DFT results

Crystal & Space group & Case & Functional & Remark & Calculated lowest direct band-gap energy E_dir [eV] \\
\hline
rhombohedral LaAgO2 & No. 166 & - & DFT-r2SCAN & - & 3.446 \\
SnPt2S3Se3 & P3m1 & +0.75% uniaxial strain along [11-20] & rev-vdW-DF2 & doubtful: the gap is so narrow that the bands may be crossed or inverted & 0.763 \\
Al2Se2ClBr & Pmm2 & - & PBE0 & - & 2.978 \\
trigonal ordered Cd0.5Zn0.5S & No. 156 & - & PBEsol+D3 & - & 1.270 \\
antimony(III) selenide & - & 2D slab & DFT-HSE06 & - & 1.208 \\
orthorhombic ordered GaP0.25Sb0.75 & No. 25 & - & DFT (LDA) & doubtful: the gap is so narrow that the bands may be crossed or inverted & 0.015 \\
tetragonal InGa2N3 & No. 119 & (001) plane strained biaxially by +1% & HSE06@PBE & - & 1.770 \\
cubic ordered Ge0.5Si2.5N4 & No. 216 & - & WC & - & 3.495 \\